First-principles data

formula & symmetry & system & theory & result & measured \\
\hline
Zr$_3$N$_4$ & Cmmm & - & r2SCAN & net magnetic moment μ 0.00 μ_B/atom & - \\
La2Ti2O7 & P21 & temperature: 300 & r2SCAN+U & lattice thermal conductivity along the most conductive direction at 300 K (BTE, r2SCAN+U) 2.40 W m-1 K-1; average κ$_L$ at 300 K without isotope scattering (r2SCAN+U, phonon BTE) 1.95 W m-1 K-1; relative weight of four-phonon processes in the scattering of heat-conducting phonons at 300 K (r2SCAN+U Boltzmann transport) 8.2 %; phonon mean free path at 50% cumulative lattice thermal conductivity at 300 K (BTE, r2SCAN+U) 11.0 nm; a-axis lattice thermal conductivity κ$_{lat}$ at 300 K (r2SCAN+U, phonon BTE) 2.40 W m-1 K-1; κ$_{lat}$,b (300 K, BTE, r²SCAN+U) 2.22 W m-1 K-1 & - \\
Ti6IrNbO16 (titanium iridium niobium oxide) & C2 & - & r2SCAN+U & volume per atom 10.7 Å3/atom & - \\
GaMoO$_3$ & P6$_3$/mmc & temperature: 300 & r2SCAN+U & relative weight of four-phonon processes in the scattering of heat-conducting phonons at 300 K (r2SCAN+U Boltzmann transport) 7.4 %; phonon mean free path at 50% cumulative lattice thermal conductivity at 300 K (BTE, r2SCAN+U) 220.6 nm; Δκ$_{lat}$/κ$_{lat}$ on full isotopic enrichment of every element (r2SCAN+U, 300 K) 4.9 % & - \\
PtGe$_2$O$_6$ & P4$_2$/mnm & - & r2SCAN, quasi-harmonic to first order & r2SCAN-calculated average linear thermal expansivity at T = 300 K 4.4 ×10⁻⁶ K⁻¹; average linear thermal expansion coefficient from 300 to 1000 K calculated with r2SCAN 6.0 ×10⁻⁶ K⁻¹; r2SCAN Grüneisen parameter γ at 300 K 1.13; thermal pressure coefficient αK_T at 300 K calculated with r²SCAN 3.27 MPa/K & - \\
TlYNi$_2$O$_7$ & Imma & (100) surface, treated as non-magnetic & r2SCAN+U & surface energy 1.56 J m⁻² & - \\
NiCrO$_2$ & C2/m & - & r2SCAN & volume per atom 10.7 Å3/atom & - \\
NaAlTe$_2$ & I4/mcm & - & a fit to the RPA's screening (on r2SCAN's bands) & screening parameter 1.13 Å⁻¹ & - \\
NaAlAs4 & Pnma & (103) surface & r2SCAN+rVV10 & surface energy 0.79 J m⁻² & - \\
MoO$_2$ & P6$_3$/mmc & - & r2SCAN+rVV10 & net magnetic moment μ 0.00 μ_B/atom & - \\
Ca$_2$CuWO$_6$ & P$\bar{1}$ & temperature: 300 & r2SCAN+U & relative weight of four-phonon processes in the scattering of heat-conducting phonons at 300 K (r2SCAN+U Boltzmann transport) 9.7 %; phonon mean free path at 50% cumulative lattice thermal conductivity at 300 K (BTE, r2SCAN+U) 23.9 nm & - \\
Sc2ReRu & P4/mmm & - & r2SCAN & volume per atom 17.3 Å3/atom & - \\
Zr5N4 & Cmmm & - & r2SCAN & formation enthalpy -1.72 eV atom⁻¹ & - \\
PtTe$_5$ & P2$_1$/m & - & r2SCAN+rVV10 & calculated band gap 0.00 eV & - \\
CaBeAlSiSb & P3m1 & - & r2SCAN, with independent particles & optical constant k of the film at 365 nm 2.91; refractive index n of the film at 365 nm 3.95 & - \\
Ag2MgSiTe4 & Pmn2_1 & - & r2SCAN & formation enthalpy -0.34 eV atom⁻¹ & - \\
CuFeO$_2$ & I$\bar{4}$2d & - & r2SCAN+U & mass density 5.36 g/cc; energy above the lowest-energy combination of other phases 135 meV/atom & CuFeO2 (delafossite, R-3m): density 5.41 g/cm³ (natural mineral) \\
YBiB$_{15}$C$_{11}$N$_{15}$H$_{26}$Te$_3$ & P1 & - & r2SCAN+rVV10 & volume per atom 10.2 Å3/atom & - \\
Be$_3$P$_2$ & Cmmm & - & r2SCANh & net magnetic moment μ 0.00 μ_B/atom & - \\
ZrMn$_2$Fe$_3$ & R3m & - & r2SCAN & net magnetic moment μ 0.00 μ_B/atom & - \\
AgThPa$_2$N$_5$ & R3m & - & r2SCAN & formation enthalpy -1.47 eV atom⁻¹ & - \\
Ag3InGa2Se6 & I-4 & - & r2SCAN+rVV10 & formation enthalpy -0.51 eV atom⁻¹ & - \\
ordered Hg$_{0.25}$Cd$_{0.25}$Zn$_{0.5}$Te & I$\bar{4}$2m & temperature: 300 & Boltzmann equation in PET-MAD, on a structure that the potential relaxed and DFT didn't & average lattice thermal conductivity at 300 K from the Boltzmann transport equation with a machine-learned potential 2.42 W m-1 K-1; highest principal lattice thermal conductivity at 300 K from the Peierls–Boltzmann equation with a machine-learned force field 2.67 W m-1 K-1; smallest principal value of the MLIP-based BTE lattice thermal conductivity tensor at 300 K 1.91 W m-1 K-1; κ$_L$ anisotropy (max/min) at 300 K from the phonon BTE with an ML potential 1.39; direction-averaged LTC in the isotopically pure limit at 300 K (MLP-based phonon BTE) 2.44 W m-1 K-1; phonon ⟨Γ/ω⟩ at 300 K (MLIP, BTE) 1.95 % & - \\
Li$_2$Cu$_3$Ag & R$\bar{3}$m & - & r2SCAN & volume per atom 14.7 Å3/atom & - \\